IrLa6O12 (space group R-3, no. 148); r2SCAN (remark: without LO-TO splitting); highest zone-center phonon 674 cm⁻¹
RuSeS (space group P213); r2SCAN; static dielectric constant 19.3